First-principles data

CoNi3Ga4 (No. 229) by r²SCAN → shear modulus G 60 GPa, E 162 GPa